Simulation summary

LaScPd6 (P4/mmm), neutral Pd vacancy (next to 8 Pd and 4 Sc), 32-atom cell
functional: optB86b-vdW
density of electronic states g(E) within roughly 0.4 eV on either side of the Fermi level: 0.423 states/eV per atom

orthorhombic CoCr₅ (Cmmm), (100) surface, slab thickness = 5.9 Å
functional: MACE-MPA-0 (machine-learned potential)
surface energy: 2.67 J m⁻²